DFT results

transition-state theory on r2SCAN+rVV10 gives MoO2Cl2 adsorbed on a full inhibitor layer of methanesulfonic acid (bound by MeSO3H + OH* → CH3SO3* + H2O; 3.4 per nm²), less one molecule per cell, on amorphous SiO₂ film surface with an areal OH density of 4.1/nm² (1.45 nm² of surface per supercell) (remark: not checked against measurements; one patch of a glass that a learned potential made; the slab has a lower form; with estimated vibrations) an Arrhenius activation energy of molecular desorption at 400 °C of 0.57 eV, a log₁₀ of the Arrhenius prefactor for desorption of the intact molecule, in s⁻¹, at 400 °C of 16.4, a log10(k_des/s⁻¹) for molecular desorption at 250 °C of 10.9, a log10(k_des/s⁻¹) for molecular desorption at 400 °C of 12.2 and a log10(k_des/s⁻¹) for molecular desorption at 550 °C of 12.9.
transition-state theory on r2SCAN+rVV10 gives N,N-dimethylaniline adsorbed on clean W(110) surface (1.13 nm² of surface per supercell) an Arrhenius activation energy of molecular desorption at 250 °C of 3.82 eV, a log₁₀ of the Arrhenius prefactor for desorption of the intact molecule, in s⁻¹, at 250 °C of 20.5, a log10(k_des/s⁻¹) for molecular desorption at 150 °C of -25.0, a log10(k_des/s⁻¹) for molecular desorption at 250 °C of -16.2, a log10(k_des/s⁻¹) for molecular desorption at 350 °C of -10.4 and a log10(k_des/s⁻¹) for molecular desorption at 450 °C of -6.1.
transition-state theory on ωB97M-V//r2SCAN+rVV10 predicts that tetrakis(ethylmethylamido)hafnium adsorbed on a full inhibitor layer of acetylacetone (enol) (bound by Hacac + NH2* → C5H7O2* + NH3; 3.4 per nm²), less one molecule per cell, on amorphous Si₃N₄ with surface densities of 4.3 NH₂ and 4.3 NH per nm² (1.16 nm² of surface per supercell) (remark: not checked against measurements; crowded by its periodic images; one patch of a glass that a learned potential made; the slab has a lower form; with estimated vibrations) has an Arrhenius activation energy of molecular desorption at 250 °C of 1.18 eV, a log10(k_des/s⁻¹) for molecular desorption at 150 °C of 7.8, a log10(k_des/s⁻¹) for molecular desorption at 250 °C of 10.5 and a log10(k_des/s⁻¹) for molecular desorption at 350 °C of 12.4.
transition-state theory on r2SCAN+rVV10 gives tetrakis(ethylmethylamido)hafnium adsorbed on a full inhibitor layer of acetylacetone (enol) (bound by Hacac + OH* → C5H7O2* + H2O; 3.3 per nm²), less one molecule per cell, on amorphous HfO₂ film surface with an areal OH density of 6.7/nm² (1.19 nm² of surface per supercell) (remark: not checked against measurements; crowded by its periodic images; one patch of a glass that a learned potential made; with estimated vibrations) an Arrhenius activation energy of molecular desorption at 250 °C of 0.86 eV, a log₁₀ of the Arrhenius prefactor for desorption of the intact molecule, in s⁻¹, at 250 °C of 20.4, a log10(k_des/s⁻¹) for molecular desorption at 150 °C of 10.2 and a log10(k_des/s⁻¹) for molecular desorption at 250 °C of 12.2.
transition-state theory on rev-vdW-DF2//r2SCAN+rVV10 predicts that HfCl4 adsorbed on a full inhibitor layer of pyridine (bound by pyridine → C5H4N* + ½ H2; 4.5 per nm²), less one molecule per cell, on bare TiN(100) (1.78 nm² cell) (remark: not checked against measurements; with estimated vibrations) has an Arrhenius activation energy of molecular desorption at 250 °C of 0.67 eV, a log10(k_des/s⁻¹) for molecular desorption at 150 °C of 10.0, a log10(k_des/s⁻¹) for molecular desorption at 250 °C of 11.5 and a log10(k_des/s⁻¹) for molecular desorption at 350 °C of 12.5.
transition-state theory on r2SCAN+rVV10 predicts that CF3COOH adsorbed on clean Cu(111) surface (0.88 nm² of surface per supercell) has an Arrhenius activation energy of molecular desorption at 250 °C of 0.51 eV, a log₁₀ of the Arrhenius prefactor for desorption of the intact molecule, in s⁻¹, at 250 °C of 16.8, a log10(k_des/s⁻¹) for molecular desorption at 150 °C of 10.7, a log10(k_des/s⁻¹) for molecular desorption at 250 °C of 11.9 and a log10(k_des/s⁻¹) for molecular desorption at 350 °C of 12.7.
transition-state theory on r2SCAN+rVV10 predicts that AlCl3 adsorbed on a full inhibitor layer of (dimethylamino)trimethylsilane (bound by SiMe3(NMe2) → SiC5H14N* + ½ H2; 1.9 per nm²), less one molecule per cell, on clean Ru(0001) surface (1.57 nm² of surface per supercell) (remark: not checked against measurements; with estimated vibrations) has an Arrhenius activation energy of molecular desorption at 250 °C of 2.90 eV, a log₁₀ of the Arrhenius prefactor for desorption of the intact molecule, in s⁻¹, at 250 °C of 17.1, a log10(k_des/s⁻¹) for molecular desorption at 150 °C of -17.5, a log10(k_des/s⁻¹) for molecular desorption at 250 °C of -10.9 and a log10(k_des/s⁻¹) for molecular desorption at 350 °C of -6.4.
transition-state theory on HSE06-D3(BJ)//r2SCAN+rVV10 gives octylphosphonic acid adsorbed on amorphous Al2O3 with 7.2 OH per nm² (2.22 nm² cell) (remark: not checked against measurements; includes a surface proton's move; one patch of a glass that a learned potential made; the slab has a lower form) an Arrhenius activation energy of molecular desorption at 250 °C of 2.92 eV, a log10(k_des/s⁻¹) for molecular desorption at 150 °C of -12.1, a log10(k_des/s⁻¹) for molecular desorption at 250 °C of -5.4, a log10(k_des/s⁻¹) for molecular desorption at 350 °C of -0.9 and a log10(k_des/s⁻¹) for molecular desorption at 450 °C of 2.3.